Formula	Case	Theory	Remark	Result
bare Cu(111) surface	triisobutylaluminium adsorbed on a full inhibitor layer of aniline (bound by aniline → C6H6N* + ½ H2; 5.4 per nm²), in-plane cell area 1.48 nm²	r2SCAN+rVV10	-	shortest distance from the molecule's Al to an inhibitor's H 2.86 Å; height of the precursor's Al above the undisturbed layer's top heavy atom 3.1 Å; net Bader charge of the adsorbed molecule 0.00 e
amorphous HfO<sub>2</sub> with 6.7 OH per 100 Å² of surface	reaction [CH3S]* + HfCl4 → Cl* + [CH3S]HfCl3 at a full inhibitor layer of methanethiol (bound by MeSH + OH* → CH3S* + H2O; 3.3 per nm²), in-plane cell area 1.19 nm²	optB88-vdW//r2SCAN+rVV10	not checked against measurements; in the adsorbed product the ligand only bridges to the surface; one patch of a glass that a learned potential made	reaction energy (from the separated reactants to the adsorbed products) -1.14 eV
bare W(110) surface	tetrakis(dimethylamido)hafnium adsorbed on a full inhibitor layer of diethyl disulfide (bound by Et2S2 → 2 C2H5S*; 2.7 per nm²), in-plane cell area 1.48 nm²	transition-state theory on optB88-vdW//r2SCAN+rVV10	not checked against measurements; with estimated vibrations	log10 of the rate constant of molecular desorption in s⁻¹ (150 °C) 9.2; log10 of the rate constant of molecular desorption in s⁻¹ (250 °C) 11.1; log10 of the rate constant of molecular desorption in s⁻¹ (350 °C) 12.4
bare Ru(0001)	HfCl4 adsorbed on a full inhibitor layer of imidazole (bound by imidazole → C3H3N2* + ½ H2; 4.4 per nm²), 1.57 nm² cell	transition-state theory on r2SCAN+rVV10	not checked against measurements; with estimated vibrations	Arrhenius activation energy of molecular desorption (250 °C) 1.51 eV; log10 of the prefactor of molecular desorption in s⁻¹ (250 °C) 17.0; log10 of the rate constant of molecular desorption in s⁻¹ (150 °C) -1.0; log10 of the rate constant of molecular desorption in s⁻¹ (250 °C) 2.5; log10 of the rate constant of molecular desorption in s⁻¹ (350 °C) 4.8